O4ScW (space group P21, no. 4); r2SCAN+U (remark: the magnetic order is undecided); highest magnetic moment on any atom: 0.47 Bohr magnetons; magnetization: 0.17 T; magnetic energy difference ΔE = E_other − E_FM (lowest-energy other order): 0.0 meV per magnetic atom
CrLi2O4V (space group P4122, no. 91); r2SCAN meta-GGA; highest magnetic moment on any atom: 2.35 Bohr magnetons; magnetization: 0.17 T; magnetic energy difference ΔE = E_other − E_FM (lowest-energy other order): -79 meV per magnetic atom
CsEuI3 (space group Pnma, no. 62); DFT (PBE); highest magnetic moment on any atom: 6.91 Bohr magnetons; magnetization: 0.32 T; magnetic energy difference ΔE = E_other − E_FM (lowest-energy other order): 0.0 meV per magnetic atom
zircon-type GeO4Pa; r2SCAN meta-GGA (remark: the magnetic order is undecided); highest magnetic moment on any atom: 0.80 Bohr magnetons; magnetization: 0.14 T; magnetic energy difference ΔE = E_other − E_FM (lowest-energy other order): 5 meV per magnetic atom
Cu2O4SrZn (space group I4mm, no. 107); HSE06 hybrid DFT; highest magnetic moment on any atom: 0.67 Bohr magnetons; magnetization: 0.00 T
F12Mn5 (space group R-3, no. 148); r2SCAN+U (remark: the magnetic order is undecided); highest magnetic moment on any atom: 4.25 Bohr magnetons; magnetization: 0.16 T; magnetic energy difference ΔE = E_other − E_FM (lowest-energy other order): -6 meV per magnetic atom
BGd2NaS5 (space group I4/mcm, no. 140); DFT (PBE); highest magnetic moment on any atom: 6.89 Bohr magnetons; magnetization: 0.00 T; magnetic energy difference ΔE = E_other − E_FM (lowest-energy other order): -3 meV per magnetic atom
Ir3Np2Sn (space group P63/mmc, no. 194); r2SCAN meta-GGA; highest magnetic moment on any atom: 3.51 Bohr magnetons; magnetization: 0.00 T; Fermi-level spin polarization magnitude: 0.0 %; magnetic energy difference ΔE = E_other − E_FM (lowest-energy other order): -22 meV per magnetic atom
CdEuLaLi (space group F-43m, no. 216); r2SCAN meta-GGA; highest magnetic moment on any atom: 6.98 Bohr magnetons; magnetization: 0.00 T; Fermi-level spin polarization magnitude: 0.0 %; magnetic energy difference ΔE = E_other − E_FM (lowest-energy other order): -57 meV per magnetic atom
MnCoSn4 (space group I422); r2SCAN meta-GGA; highest magnetic moment on any atom: 3.27 Bohr magnetons; magnetization: 0.00 T; Fermi-level spin polarization magnitude: 0.0 %; magnetic energy difference ΔE = E_other − E_FM (lowest-energy other order): -57 meV per magnetic atom
Co2LiO3 (space group C2/m, no. 12); r2SCAN+U; highest magnetic moment on any atom: 2.57 Bohr magnetons; magnetization: 0.00 T; magnetic energy difference ΔE = E_other − E_FM (lowest-energy other order): -22 meV per magnetic atom
Cu2FeO3 (space group Cmc21, no. 36); r2SCAN meta-GGA; highest magnetic moment on any atom: 3.48 Bohr magnetons; magnetization: 0.00 T; Fermi-level spin polarization magnitude: 0.0 %; magnetic energy difference ΔE = E_other − E_FM (lowest-energy other order): -52 meV per magnetic atom
Co4Mn4N (space group I4/mmm, no. 139); r2SCAN meta-GGA; highest magnetic moment on any atom: 2.88 Bohr magnetons; magnetization: 2.08 T; Fermi-level spin polarization magnitude: 22 %; magnetic energy difference ΔE = E_other − E_FM (lowest-energy other order): 66 meV per magnetic atom
Al2CoCu2 (space group I4/mmm, no. 139); r2SCAN meta-GGA; highest magnetic moment on any atom: 0.79 Bohr magnetons; magnetization: 0.00 T; Fermi-level spin polarization magnitude: 0.0 %; magnetic energy difference ΔE = E_other − E_FM (lowest-energy other order): -8.4 meV per magnetic atom
Cs2K2Ti3F12 (space group C2/m); r2SCAN+U (remark: the magnetic order is undecided); highest magnetic moment on any atom: 1.43 Bohr magnetons; magnetization: 0.15 T; magnetic energy difference ΔE = E_other − E_FM (lowest-energy other order): 0.0 meV per magnetic atom
BBa2Fe5O11 (space group P3, no. 143); r2SCAN meta-GGA; highest magnetic moment on any atom: 3.86 Bohr magnetons; magnetization: 0.23 T; magnetic energy difference ΔE = E_other − E_FM (lowest-energy other order): -361 meV per magnetic atom